Simulation summary

crystal & symmetry & system & functional & remark & result \\
\hline
Co5Ga6 & #71 & gap: HSE06 & Meep, on PBEsol & - & mask-induced best-focus difference between two pitches 7.0 nm; dense-line contrast of the mask 92.8 % \\
Zr2B & #166 & gap: HSE06 & an index that was given by hand & with an index that was given by hand & mask-induced best-focus difference between two pitches 12.4 nm; absorber thickness for OD = 3 at λ = 193 nm 55 nm; dense-line contrast of the mask 93.3 %; real part of the film's complex refractive index at 193 nm 1.12; k_film(193 nm) 2.03 \\